Computed values

Compound & Space group & Theory & Result \\
\hline
cubic lanthanum palladium fluoride (LaPdF6) & Fm-3m & r²SCAN & separation of the two highest valence bands in the VBM spin channel 1.29 eV \\
CsRb4NaBi2 & P-6m2 & r²SCAN+rVV10 & interband absorption edge 0.59 eV; solar absorptivity of the opaque material 72 %; luminous transmittance T_lum for a 10 nm thin film 50 %; spectral width of the hyperbolic regime 0.00 eV; absorptive part ε2 of the interband dielectric function averaged from 800 to 2500 nm 2.9 \\